DFT results

## gas-phase reaction Sb(tBu)3 → Sb(tBu)2 + tBu
a collision-limit estimate on ωB97M(2)//PBE0-D3(BJ) results
remark: not checked against measurements
log10 of an upper bound on the high-pressure rate constant in s⁻¹ (200 °C): -1.4
log10 of an upper bound on the high-pressure rate constant in s⁻¹ (300 °C): 2.5
log10 of an upper bound on the high-pressure rate constant in s⁻¹ (400 °C): 5.2

## gas-phase reaction B(NHMe)3 → B(NHMe)2 + NHMe
a collision-limit estimate on ωB97M-V//PBE0-D3(BJ) results
remark: not checked against measurements
log10 of an upper bound on the high-pressure rate constant in s⁻¹ (200 °C): -35.1
log10 of an upper bound on the high-pressure rate constant in s⁻¹ (300 °C): -25.5
log10 of an upper bound on the high-pressure rate constant in s⁻¹ (400 °C): -18.8

## the gas-phase reaction PtF3 → PtF2 + F
a collision-limit estimate on PBE0-D3(BJ) results
remark: not checked against measurements; spin-orbit coupling is treated only roughly
log10 of an upper bound on the high-pressure rate constant in s⁻¹ (200 °C): -8.8
log10 of an upper bound on the high-pressure rate constant in s⁻¹ (300 °C): -4.6
log10 of an upper bound on the high-pressure rate constant in s⁻¹ (400 °C): -1.6

## gas-phase reaction TeH(OH) → TeH + OH
a collision-limit estimate on ωB97M-V//PBE0-D3(BJ) results
remark: not checked against measurements; spin-orbit coupling is treated only roughly
log10 of an upper bound on the high-pressure rate constant in s⁻¹ (200 °C): -10.6
log10 of an upper bound on the high-pressure rate constant in s⁻¹ (300 °C): -5.9
log10 of an upper bound on the high-pressure rate constant in s⁻¹ (400 °C): -2.6

## gas-phase reaction Ag(acac) → Ag + acac, acac: acetylacetonato
a collision-limit estimate on r2SCAN-D4//PBE0-D3(BJ) results
remark: not checked against measurements
log10 of an upper bound on the high-pressure rate constant in s⁻¹ (200 °C): -8.1
log10 of an upper bound on the high-pressure rate constant in s⁻¹ (300 °C): -3.7
log10 of an upper bound on the high-pressure rate constant in s⁻¹ (400 °C): -0.6

## gas-phase reaction W(C6H6)(CO)3 → W(C6H6)(CO)2 + CO
a collision-limit estimate on ωB97M(2)//PBE0-D3(BJ) results
remark: not checked against measurements; a ground state's spin is unsure
log10 of an upper bound on the high-pressure rate constant in s⁻¹ (200 °C): -9.5
log10 of an upper bound on the high-pressure rate constant in s⁻¹ (300 °C): -4.7
log10 of an upper bound on the high-pressure rate constant in s⁻¹ (400 °C): -1.3

## gas-phase reaction SiPh(OMe)3 → SiPh(OMe)2 + OMe
a collision-limit estimate on PBE0-D3(BJ) results
remark: not checked against measurements
log10 of an upper bound on the high-pressure rate constant in s⁻¹ (200 °C): -33.6
log10 of an upper bound on the high-pressure rate constant in s⁻¹ (300 °C): -24.4
log10 of an upper bound on the high-pressure rate constant in s⁻¹ (400 °C): -17.9

## gas-phase reaction [AlH2(SH)]2 → 2 AlH2(SH)
a collision-limit estimate on ωB97M(2)//PBE0-D3(BJ) results
remark: not checked against measurements
log10 of an upper bound on the high-pressure rate constant in s⁻¹ (200 °C): 2.2
log10 of an upper bound on the high-pressure rate constant in s⁻¹ (300 °C): 5.1
log10 of an upper bound on the high-pressure rate constant in s⁻¹ (400 °C): 7.1

## gas-phase reaction Nb(O)Et3 → Nb(O)Et2 + Et
a collision-limit estimate on CCSD(T)//PBE0-D3(BJ) results
remark: not checked against measurements
log10 of an upper bound on the high-pressure rate constant in s⁻¹ (200 °C): -10.4
log10 of an upper bound on the high-pressure rate constant in s⁻¹ (300 °C): -5.4
log10 of an upper bound on the high-pressure rate constant in s⁻¹ (400 °C): -1.8

## gas-phase reaction ZnCl(Me-amd) → ZnCl + Me-amd, Me-amd: N,N'-dimethylacetamidinato
a collision-limit estimate on ωB97M-V//PBE0-D3(BJ) results
remark: not checked against measurements; unsure, as CCSD(T) disagrees
log10 of an upper bound on the high-pressure rate constant in s⁻¹ (200 °C): -21.0
log10 of an upper bound on the high-pressure rate constant in s⁻¹ (300 °C): -14.1
log10 of an upper bound on the high-pressure rate constant in s⁻¹ (400 °C): -9.2

## gas-phase reaction Si(NMe2)(OMe)3 → Si(NMe2)(OMe)2 + OMe
a collision-limit estimate on ωB97M(2)//PBE0-D3(BJ) results
remark: not checked against measurements
log10 of an upper bound on the high-pressure rate constant in s⁻¹ (200 °C): -37.2
log10 of an upper bound on the high-pressure rate constant in s⁻¹ (300 °C): -27.3
log10 of an upper bound on the high-pressure rate constant in s⁻¹ (400 °C): -20.4

## the gas-phase reaction Fe(C4H6)(CO)3 → Fe(CO)3 + butadiene, C4H6: butadiene
a collision-limit estimate on ωB97M(2)//PBE0-D3(BJ) results
remark: not checked against measurements; far from the other functionals
log10 of an upper bound on the high-pressure rate constant in s⁻¹ (200 °C): -23.1
log10 of an upper bound on the high-pressure rate constant in s⁻¹ (300 °C): -15.3
log10 of an upper bound on the high-pressure rate constant in s⁻¹ (400 °C): -9.9